Calculated properties

The point defect Gd(Ga) in ZnInGaO4 (space group R3m) (ordered model, charge q = 0) was studied in r2SCAN meta-GGA, where its gadolinium–oxygen distance for the 3 closest oxygen neighbors equals 2.15 Å, its force constant k of the Gd–O stretch (3 nearest O atoms) equals 10.9 eV/Å², its 4th shortest Gd–O interatomic distance equals 2.21 Å, its bond-stretching force constant k between Gd and its 4th closest O atom equals 6.7 eV/Å², its 5th shortest Gd–O interatomic distance equals 2.23 Å and its bond-stretching force constant k between Gd and its 5th closest O atom equals 6.4 eV/Å².